According to PET-MAD-S 1.6 (machine-learned potential), monoclinic PbHg₄S₃Se₂ [C2/m, No. 12] has a volume per atom of 23 A^3/atom. According to DFT-PBEsol, Cu3In4 [Cmmm] (remark: without LO-TO splitting) has a maximum zone-center phonon frequency (no LO-TO splitting) of 176 cm^-1. At the M06-SX level, GaAl2InAs2PSb [Pm] shows a theoretical bandgap of 0.9 eV. According to DFT-PBEsol, tetragonal Cs₄Li₄Te₃S [I4mm, No. 107] has a formation energy of -1.1 eV per atom. At the PBEsol+DMFT level, cubic Ni₂Sn [Fd3̄m, No. 227] shows a largest long-lived d-shell local moment in the paramagnetic state of 0.116 Bohr magnetons, a maximum instantaneous local moment of a d shell of 1.007 Bohr magnetons and a m*/m_band of 1.605. At the PET-OMAD-S (machine-learned potential) level, trigonal CaInGe [P3m1, No. 156] shows a G_Hill of 18.79 GPa, an isotropic Young's modulus in the Voigt–Reuss–Hill (VRH) scheme of 48.12 GPa, an elastic modulus C11 of 92.66 GPa, an elastic modulus C12 of 29.74 GPa, an elastic modulus C13 of 31.54 GPa and an elastic modulus C33 of 28.81 GPa. At the PET-OMat-S (machine-learned potential) level, tetragonal TiIrCu₂ [P4/mmm, No. 123] shows an elastic modulus C44 of 86.10 GPa, a ν_H of 0.337, a polycrystalline longitudinal elastic wave velocity v_l of 4.864 km/s, a polycrystalline transverse sound velocity of 2.412 km/s and a θ_D^el of 338.9 K. At the HISS level, Au3ZnAl2 [P4/mmm] shows a theoretical bandgap of 0.0 eV. At the DFT-PBEsol level, orthorhombic NaCd₂GaSe₂S₂ [Fmm2, No. 42] shows an average electron effective mass of 0.15 m_e. At the DFT (LDA) level, cubic Sr₄Cd [Pm3̄m, No. 221] shows a min. optical phonon freq. at Γ (imag. as negative) of 16.90 cm^-1. At the HSE12s level, hexagonal ScCo₃B₂ [P6/mmm, No. 191] shows a mean density of states in a window of roughly ±0.2 eV centred on E_F of 0.241 states/eV per atom. According to DFT-PBEsol, YNi4Si [Cmmm] has a mean density of states in a window of roughly ±0.2 eV centred on E_F of 0.609 states/eV per atom, a free-carrier plasma energy averaged over all directions of 4.446 eV and a (ρλ)_avg over directions of 10.67 10⁻¹⁶ Ω m². At the DFT (r2SCAN) level, tetragonal CoPt₇ [I4/mmm, No. 139] (remark: without LO-TO splitting) shows a maximum zone-center phonon frequency (no LO-TO splitting) of 203 cm^-1. At the DFT (r2SCAN) level, hexagonal CaP [P6̄m2, No. 187] shows an a of 4.477 angstrom, a c lattice constant of 5.608 angstrom, a density of 2.424 g/cc and a mean nearest-neighbour (NN) spacing of 2.646 angstrom. According to WC, trigonal PbGe₃C₂ [P3m1, No. 156] (pressure: 5 GPa) has a theoretical bandgap of 0.0 eV. At the hybrid DFT (HSE06) level, AgCd2AlS4 [I-42m] shows a theoretical bandgap of 2.5 eV.